Q: What does RPBE//r2SCAN+rVV10 give for the etch step (*Si)2SiCl2 + HCl(g) → (*Si)SiCl3 + *SiH (HCl breaking the Si-Si back bond; once the site has reacted with 1 HCl) on Cl-terminated Si0.5Ge0.5(100)-(2×1) with one Cl per dimer atom (reacting Si initially bonded to two Cl (2.06, 2.07 Å) and two Si (2.36, 2.38 Å), breaking the 2.38 Å bond, cell area 1.22 nm²) (remark: r2SCAN+rVV10 missed its lab check on barriers; includes the strain of a crowded layer; one random arrangement of the alloy; other bonds change too)?
A: The activation barrier (from the adsorbed state) is 2.12 eV, the transition-state energy (relative to the separated reactants) is 2.20 eV, the reverse barrier is 0.87 eV and the overall barrier (largest rise from any state to a later one) is 2.20 eV.

Q: What does PBEsol give for B at the Σ7 (111) twist grain boundary in fcc Cu (one solute atom per 1.16 nm²) (remark: only its sign in r2SCAN was checked against measurements)?
A: The Rice-Wang change in the work of separation per solute atom (negative if embrittling) (solute at its most stable site on either fracture surface) is 0.27 eV.

Task: estimate the r²SCAN result for an O atom (bonded to 3 Ga; 2.45 Å from the defect) at an O vacancy holding one H (charge -1; as H on metal; the missing O was bonded to 2 Ga and 2 Zn; nearest metals Ga at 1.6 Å, Ga at 2.1 Å, Zn at 2.4 Å, Zn at 3.3 Å and Zn at 3.4 Å) in non-crystalline Ga-Zn oxide of metal composition Ga:Zn = 2:1 (remark: not checked against measurements; a learned potential made the glass; metals trap two of the electrons; includes a lasting rearrangement of the glass; without the cell's charged background, about 0.2 eV higher per unit of positive charge; with the core hole its sign may differ).
Answer: initial-state O 1s binding-energy shift (relative to its element's mean in the defect-free film) -0.46 eV and initial-state O 1s binding-energy shift (relative to the same atom without the defect) 0.23 eV

Task: estimate the r2SCAN+rVV10 result for the reaction Mg-O + H2 → Mg-H + H-O of one molecule with one Mg-O bond in amorphous MgSiO3 network (at one representative 2.21 Å Mg–O bond, attacked Mg coordinated by 5 O, leaving O by 2 Si and 1 Mg at 90° and 120° to that bond) (remark: a learned potential made the glass; other bonds change too; the highest of 2 saddles).
Answer: zero-point correction to the transition-state energy (relative to the free gas and the empty glass) 0.17 eV

Task: estimate the RPBE//r2SCAN+rVV10 result for the reaction 1/2 Cl2(g) → Cl(surface) on initially bare diamond(100), with symmetric dimers (2×1), after adsorbing 19.8 Cl per nm² (1.01 nm² cell) (remark: r2SCAN+rVV10 missed its lab check on metals; a rebuilt layer, which a real surface needn't reach; r2SCAN+rVV10's magnetism here may be an artefact).
Answer: mean reaction energy (from zero up to this coverage) -0.24 eV and mean reaction energy (from 15.8 per nm² up to this coverage) 1.28 eV

Q: What does r2SCAN on HSE06 geometries give for the F_O-Sr_La associate in hexagonal La2O3 in P-3m1, #164 (charge +1, spin 1/2, on the O site with 6 La at a mean 2.73 Å, about C1 symmetry, nucleus: La with 7 O at 2.31 to 2.81 Å, 2.81 Å from the atom with the most spin) (remark: a lower, rearranged state exists)?
A: The net spin on the atom (in its Voronoi cell) is -0.003 electrons.

Q: What does HSE06 give for P on Si's site near the interface of SiO2 on Si(001) (model 3) (1.5 Å into the amorphous SiO2 from interface 2, at a site bonded to 4 O) (remark: one site in one model; one charge is only metastable; includes a wider rearrangement of the stack; this method missed its lab check; includes rebonding)?
A: The vertical level above valence band of Si (charge 0 to +1) is 0.23 eV, the relaxation energy after the vertical transition (charge 0 to +1) is 1.30 eV and the mass-weighted displacement ΔQ between the charge states (+1/0) is 14.7 amu^½ Å.

Q: What does harmonic transition-state theory on optB88-vdW//rev-vdW-DF2 give for the dissociation step CO(a) → C(a) + O(a) on Mo(110) with a pre-existing adlayer of 10.7 F atoms per nm² (slab area 1.12 × 10⁻¹⁴ cm² per cell) (remark: the same calculation in rev-vdW-DF2 missed its lab check on clean surfaces' barriers; the layer has a lower arrangement that the search missed; any barrier to entering the layer is left out)?
A: The log10 of the reaction probability per collision from the gas (300 °C, if the layer doesn't block it) is -2.0.

Task: estimate the r2SCAN+rVV10 result for the ligand transfer F* + SiF3Cl → Cl* + SiF4, which hands Cl to a top Zn atom (originally bonded to 4 F and 1 O) on fluorinated wurtzite ZnO(10-10), with 11.9 F per nm² (1.34 nm² cell) (remark: this method missed its lab check on barriers; a higher saddle may lie on the way; other bonds change too; the product has a lower form; the saddle covers only a later part of the step; the saddle may be that of another motion; the surface is metastable, as it has a lower form).
Answer: overall barrier (largest rise from any state to a later one, desorption included) 1.08 eV

Task: estimate the LAK on r2SCAN geometries result for an O atom (bonded to 3 In; 3.02 Å from the defect) at an O vacancy holding two H (charge 0; as two H on metals; the missing O was bonded to 2 In, 1 Ga and 1 Zn; nearest metals In at 2.0 Å, Ga at 2.3 Å, Zn at 2.6 Å, In at 2.6 Å and Zn at 3.5 Å) in low-density a-InGaZnO4 (ρ = 4.75 g/cm³) (remark: such values missed their lab check; a learned potential made the glass; includes a lasting rearrangement of the glass).
Answer: quadrupole coupling C_Q of ¹⁷O 4.86 MHz

Task: estimate the LAK on r2SCAN geometries result for an O atom (bonded to 2 In, 1 Ga and 1 Zn; to 2 In and 2 Ga without the defect; 1.54 Å from the defect) at an O vacancy (charge +2; the missing O was bonded to 2 In and 2 Zn; nearest metals In at 1.8 Å, Zn at 2.0 Å, Zn at 2.3 Å, In at 3.0 Å and Ga at 3.3 Å) in amorphous In-Ga-Zn-O (In:Ga:Zn = 2:3:1) (remark: such values missed their lab check; a learned potential made the glass).
Answer: quadrupole coupling C_Q of ¹⁷O 1.35 MHz

Task: estimate the HSE06 ΔSCF on r2SCAN geometries result for an O atom (neighbours Ga at 1.78 Å (which has 4 O), Ga at 1.79 Å (4 O); 3.12 Å from the defect) at an O vacancy (charge +2; the missing O was bonded to 2 In and 1 Ga; nearest metals In at 2.2 Å, In at 2.3 Å, Ga at 2.8 Å, Ga at 3.3 Å and Ga at 3.5 Å) in non-crystalline In-Ga oxide of metal composition In:Ga = 1:2 (remark: not checked against measurements; a learned potential made the glass; includes a lasting rearrangement of the glass; without the cell's charged background, about 0.2 eV higher per unit of positive charge).
Answer: core-level O 1s binding-energy shift (relative to its element's mean in the defect-free film) -0.48 eV

Q: What does PBEsol give for the band of the Si-O stretch of OH bonded to Si (2 modes per cell) at the reacting site before the step Hf-O-H* + InMe3 → Hf-O-InMe2* + CH4 (earlier: HfCl4 binds at O-H and loses Cl as HCl, then H2O replaces the grafted group's Cl with OH, releasing HCl (three times)) on OH-terminated α-cristobalite SiO2(101) with 4.9 single Si-OH groups per nm² (computational cell 1.6 nm² in area)?
A: The mean length of the stretching bonds is 1.623 Å.

Q: What does r2SCAN-D4/SMD//B3LYP-D4 with 12 explicit outer waters give for the conversion of aqueous [Y(H2PO4)(H2O)7]²⁺ to [Y(H2PO4)2(H2O)6]⁺ by uptake of H2PO4⁻ and loss of H2O (ligand, in any protonation state: phosphate) (remark: the same calculation in ωB97M-V/SMD missed its lab check; the method's mean absolute error on like measurements is 2.9 log units)?
A: The log10 of the binding constant at 25 °C is 2.1.

Q: What does r2SCAN ΔSCF on r2SCAN+rVV10 geometries give for an F atom (bonded to 3 W of the surface) of reacted CF2 (split into CF (on W) and F (on W)) on bare W(110) surface (θ = 0.88 nm⁻²) (remark: not checked against measurements; other products may be lower)?
A: The core-level F 1s binding-energy shift (relative to F bonded to C in gaseous CF2, after adding the adsorbate-free surface's work function) is -5.70 eV, the initial-state part of the F 1s shift (relative to F bonded to C in gaseous CF2, after adding the adsorbate-free surface's work function) is -1.13 eV and the final-state (screening) part of the F 1s shift (relative to F bonded to C in gaseous CF2, after adding the adsorbate-free surface's work function) is -4.57 eV.

Task: estimate the DD-r2SCAN result for the N_C-O_C associate in 4H-SiC (hexagonal and quasi-cubic C sites, net spin 1 μB at charge 0 and 0 μB at charge -1, metastable configuration at charge -1) (remark: one charge is never the lowest (negative U); such values missed their lab check).
Answer: relaxation energy (charge 0, from the geometry of charge -1) 1.00 eV, Huang Rhys factor (charge 0, from the geometry of charge -1) 27, effective phonon energy (charge 0, along the 0/-1 configuration coordinate) 35 meV, relaxation energy (charge -1, from the geometry of charge 0) 0.51 eV, Huang Rhys factor (charge -1, from the geometry of charge 0) 14 and effective phonon energy (charge -1, along the 0/-1 configuration coordinate) 32 meV

Task: estimate the HSE06 result for Ag on Ti's site in tetragonal SrTiO3 in I4/mcm (charge -1, spin 1, about C1 symmetry, nucleus: Ti with 6 O at 1.88 to 2.05 Å, 3.93 Å from the atom with the most spin, mean of 2 alike) (remark: some of the distortion may be the host's own).
Answer: net spin on the atom (in its Voronoi cell) 0.018 electrons, net s spin on the atom (in its PAW sphere) 0.003 electrons, net p spin on the atom (in its PAW sphere) 0.007 electrons and net d spin on the atom (in its PAW sphere) 0.017 electrons

Task: estimate the r2SCAN ΔSCF on r2SCAN+rVV10 geometries result for a C atom (bonded to 3 H and Al; C-Al 1.99 Å) of intact adsorbed AlMe2(OiPr) on monoclinic ZrO2(-111) hydroxylated to 4.5 bridged OH groups/nm² (θ = 0.75 nm⁻²) (remark: not checked against measurements; a bond of the surface opens).
Answer: core-level C 1s binding-energy shift (relative to C bonded to 3 H and Al in gaseous AlMe2(OiPr)) -1.48 eV, initial-state part of the C 1s shift (relative to C bonded to 3 H and Al in gaseous AlMe2(OiPr)) -0.10 eV and final-state (screening) part of the C 1s shift (relative to C bonded to 3 H and Al in gaseous AlMe2(OiPr)) -1.38 eV

Q: What does RPBE//rev-vdW-DF2 give for AlI3 adsorbed on the CH2CHCH2-precovered (2.9 nm⁻²), Al/Ir-terminated IrAl(110) surface (slab area 1.02 × 10⁻¹⁴ cm² per cell) (remark: the same calculation in rev-vdW-DF2 missed its lab check on clean surfaces)?
A: The adsorption energy (negative if bound) is -0.63 eV.

Q: What does B2GP-PLYP-D3(BJ)//ωB97X-D3(BJ) give for the gas-phase dissociation NiH(iPr-amd) → NiH + iPr-amd (iPr-amd: N,N'-diisopropylacetamidinato) (remark: not checked against measurements; spin-contaminated)?
A: The bond dissociation energy at 0 K is 3.56 eV.

Q: What does HSEsol give for the Ca_Ga-Zr_Ga associate in beta-Ga2O3 in C2/m, #12 (most stable geometry for each charge state) (remark: the supercell may bias an open shell's anisotropy; not checked against measurements)?
A: The lowest principal value of the elastic dipole (positive if it expands the crystal) (charge +1, Fermi level at the valence band top) is 16.7 eV, the middle principal value of the elastic dipole (positive if it expands the crystal) (charge +1, Fermi level at the valence band top) is 23.6 eV and the highest principal value of the elastic dipole (positive if it expands the crystal) (charge +1, Fermi level at the valence band top) is 26.9 eV.

Q: What does RPBE//rev-vdW-DF2 give for the reaction TiCpCl* → TiCl* + (Cp)* on Si/Ti-terminated C54-TiSi2(131) (axes a < b < c) (remark: the saddle has no imaginary mode on a rigid slab; the surface itself rearranges; DFT didn't follow the whole path)?
A: The activation barrier from the adsorbed reactant is 1.52 eV.

Task: estimate the optB86b-vdW on r2SCAN geometries result for vacancy-mediated Pt diffusion in NbSi2 in P6222, #180 (substituting for Si, as a complex with a vacant Si site) (remark: not checked against measurements; activation energies built on it missed their lab check).
Answer: migration barrier (along [001]) 0.84 eV, upper bound on the migration barrier (in all three dimensions) 1.00 eV and top of the highest hop in which the guest moves (above the lowest guest-vacancy pair) 0.75 eV

Task: estimate the r2SCAN ΔSCF result for an added O atom (bonded to 2 Hf at 1.93 to 1.97 Å with an angle of 111°; 4.1 Å into the monoclinic HfO2(010) from the electrode's outer plane) at interstitial O (4.1 Å into the monoclinic HfO2(010) from the electrode's outer plane) in a stack of TiN(001)/monoclinic HfO2(010)/TiN(001) capacitor (remark: atoms' shifts narrowly missed their lab check; one small model of the interface; the stack has a lower, rebuilt form; includes a wider rearrangement of the stack; atoms move off their sites; the shift's zero is unsure by a few tenths of an eV).
Answer: core-level O 1s binding-energy shift (relative to the mean line 3 to 5.5 Å from the metal in the monoclinic HfO2(010) without the defect) -1.30 eV